Simulation summary

binary-encounter-Bethe (BEB) theory on Hartree-Fock orbitals with an ωB97M-V threshold predicts that gaseous SiMe3(iPr) (name: isopropyltrimethylsilane) (remark: this method missed its lab check) has a peak total electron-impact ionisation cross-section of 20.1 Å².
TASK gives interstitial O near the interface of SiO2 on the polar faces of GaN (6.2 Å into the amorphous SiO2 from interface 1, the Ga face, (0001), of GaN against SiO2, bonded to 1 O + 1 Si at charge +1, bonded to 1 Ga + 1 Si at charge -2) (remark: one site in one model; one charge is only metastable; its depth differs with its charge; the same calculation in HSE06 missed its lab check) a trap energy ET − EV for the +1/0 transition, with respect to the GaN valence band of -0.20 eV.
PBEsol on rescaled r²SCAN geometries gives a free-standing (101) slab, 0.36 nm thick, of Ru2Al3 intermetallic (I4/mmm) (6 atomic layers, symmetric Al termination, as-cut d12 = 0.58 Å to the subsurface Al layer, T = 300 K, I ∥ [1-1-1]) (remark: not checked against measurements; partly reconstructed from the ideal cut) a Sharvin conductance per width GSh/W at a Fermi-level offset of -0.2 eV of 2.47 G₀/nm, a Sharvin conductance per width GSh/W at a Fermi-level offset of -0.1 eV of 1.98 G₀/nm, a Sharvin conductance per width GSh/W at a Fermi-level offset of +0.1 eV of 1.51 G₀/nm and a Sharvin conductance per width GSh/W at a Fermi-level offset of +0.2 eV of 1.68 G₀/nm.
CCSD(T) with measured sublimation enthalpies and rev-vdW-DF2's formation energy of the solid gives Sc(N(CH3)2)3(gas) + 3 Al(C2H5)3(gas) → Al3Sc(solid) + 3 CH3NCH2(gas) + 9 C2H4(gas) + 6 H2(gas) an enthalpy change of the reaction at 298 K of 9.14 eV.
HSE06 predicts that antisite Si on the C sublattice paired with a C monovacancy (SiC–VC) in 4H-carborundum (P63mc) (both defects at cubic (k) sites of the C sublattice, net magnetic moment 0 μB when the charge is +2 and 1 μB when it is +1) has a mass-weighted displacement ΔQ between charge states +2 and +1 of 1.85 amu^½ Å and a maximum ionic displacement between the +2 and +1 charge states of 0.24 angstrom.
PBEsol on r²SCAN+rVV10 geometries gives perovskite BaTiO3 with 1 Al substituting for Ti and 1 H interstitial per 8 formula units (most stable configuration found, fully relaxed, P1 symmetry, pseudocubic a ≤ b ≤ c) (remark: not checked against measurements) a mean Born dynamical charge of aluminum in the a direction of 4.18 e, a bb component of the Born effective charge tensor averaged over Al sites of 4.24 e, a mean cc component of the Born effective charge tensor of Al of 3.64 e, a mean Born dynamical charge of oxygen in the a direction of -3.02 e, a bb component of the Born effective charge tensor averaged over O sites of -2.84 e and a mean cc component of the Born effective charge tensor of O of -2.81 e.
r2SCAN predicts that the Σ3 (110) twist grain boundary in bcc Mo (tensile loading along the GB normal, 0 K, lateral cell constrained, 39 sites, minimum in-plane width 2.7 Å, GBs 15 Å apart, E_cut = 450 eV, strain referred to the clean bicrystal length) has a Mo–Mo distance across the most strained bond at the point of maximum stress of 3.21 angstrom, a radius of the largest void at peak stress, measured to the nearest nucleus of 2.1 angstrom and a peak sideways sliding between neighbouring atoms at σ_max of 0.1 angstrom.
rev-vdW-DF2 gives an ordered monolayer of the alcohol C18H38O (R-OH → RO* + ½ H2, R = octadecyl) on bare Au(111) (4.58 molecules per nm², 1 per cell) (remark: without the herringbone reconstruction) a total number of gauche linkages in the tails of 0 per cell, a mean count of surface attachment bonds of 2 per molecule and an average length of the bonds between the molecule's oxygen and surface gold of 2.27 angstrom.
r²SCAN+rVV10 predicts that the reaction Si-C + CH3OH → Si-OCH3 + H-C of one molecule with one Si-C bond in a-SiBCN containing 8 at.% H (Si28B24N54C8H10 cell) (at one Si–C bond (1.82 Å) chosen for its low-lying transition state, where the attacked Si has 3 N and 1 C neighbors and the leaving C has 1 B and 2 Si, at 106° and 133° to the bond) (remark: the glass is a bond-switching model; other bonds change too; this glass's gap and easiest reactions may be those of defects; the attacked bond doesn't fully break; counted from a lower form of the glass) has a ΔE_ZPE at the TS (vs. free gas + empty glass) of -0.08 eV and a ZPE correction to the reaction energy (from the gas-phase molecule and pristine glass) of 0.03 eV.
PBE0-D3(BJ) on r²SCAN+rVV10 geometries predicts that the reaction Zr-O + NH3 → Zr-NH2 + H-O of one molecule with one Zr-O bond in Zr2Al2O7 in non-crystalline form (for one 2.17 Å bond chosen as representative, with 7 O around the Zr under attack and 1 Al plus 2 Zr around the leaving O, at 97° and 107° to the bond) (remark: the same calculation in r2SCAN+rVV10 missed its lab check on reaction energies; a learned potential made the glass; other bonds change too; the search is unsure in glasses with a metal; the attacked bond doesn't fully break) has an energy of reaction from the separated gas molecule and glass, negative when energetically favored of 2.37 eV.
HISS gives a regular O atom (as a self-trapping site) near the interface of amorphous HfO2 on amorphous InGaZn4O7 (2.3 Å into the amorphous InGaZn4O7 from interface 2, at a site bonded to 1 Ga + 1 In + 1 Zn, Fermi level at the VBM of amorphous InGaZn4O7) (remark: one site in one model; not checked against measurements) a formation energy of the 0 charge state from the as-built neutral site of 0.01 eV.
r²SCAN+rVV10//rev-vdW-DF2 gives the reaction AlCl3* → AlCl2* + Cl* on Al-terminated RuAl(100) precovered with 2.5 Me-amd per nm² (1.61 nm² cell, Me-amd: N,N'-dimethylacetamidinate) (remark: the same calculation in rev-vdW-DF2 missed its lab check on clean surfaces' barriers; the barrier may be too high, as the path starts above the reactants' lowest state; the saddle has no imaginary mode on a rigid slab) an ETS − E(gas-phase reactant) of -2.00 eV.
binary-encounter-Bethe (BEB) theory on G0W0 levels//ωB97X-D3(BJ) gives gaseous WS (name: tungsten monosulfide) (remark: not checked against measurements; a ground state's spin is unsure) a 8 eV total electron ionisation (EI) cross-section of 0.222 Å², a 10 eV total electron ionisation (EI) cross-section of 1.13 Å², a 12 eV total electron ionisation (EI) cross-section of 2.37 Å², a 15 eV total electron ionisation (EI) cross-section of 4.52 Å², a 20 eV total electron ionisation (EI) cross-section of 7.05 Å² and a 30 eV total electron ionisation (EI) cross-section of 9.76 Å².
rev-vdW-DF2 predicts that solid Ti2(C7H12N3)4(NtBu)2 (C7H12N3 has SMILES C1CN=C2[N-]CCCN2C1) (Pbca molecular crystal, 4 f.u. per primitive cell) has a mean distance between bonded titanium and nitrogen atoms of 2.138 angstrom, a mean distance between bonded titanium and carbon atoms of 2.624 angstrom, a mean bridged Ti-Ti distance of 3.470 angstrom, a smallest intermolecular C–H separation of 2.61 angstrom, a smallest intermolecular N–H separation of 2.55 angstrom and a closest intermolecular H···H contact of 2.16 angstrom.
HSE06 ΔSCF on r²SCAN geometries gives an In atom (neighbours O at 2.01, 2.12, 2.34, 2.46 and 2.57 Å; H at 1.73 Å; nearest metal Zn at 3.09 Å; 1.73 Å from the defect) at interstitial H (charge -1; as H on metal; nearest metals In at 1.7 Å, Zn at 1.8 Å, In at 2.1 Å, In at 3.3 Å and In at 3.4 Å) in amorphous In-Zn-O with In:Zn = 2:1 (remark: not checked against measurements; a learned potential made the glass; usually not the lowest form at this charge; without the cell's charged background, about 0.2 eV higher per unit of positive charge) an EB(In 3d) − ⟨EB(In 3d, defect-free film)⟩ of -0.10 eV.
r2SCAN predicts that W interstitial in a-HfO2 (EF at midgap) (remark: not checked against measurements; a learned potential made the glass) has a preferred charge state of 5 e.